DFT (r2SCAN) run on NiCu2Ti5 (I4/mmm) finished: density = 6.076 g/cm³, mean distance to the nearest neighbour = 2.662 Å, lattice constant a = 6.186 Å, lattice constant c = 6.073 Å, mean distance from Ni to its 8 nearest neighbours = 2.662 Å, mean distance from Cu to its 8 nearest neighbours = 2.662 Å
mTASK run on In3Al2N5 (R-3m) finished: theoretical widest gap near the Fermi level = 2.358 eV, theoretical gap between filled and empty levels = 2.358 eV; vs experimental value: Al0.40In0.60N (alloy, P63mc): optical gap 2.3 eV (film, 298 K, apparent gap, high residual carrier concentration, optical transmittance)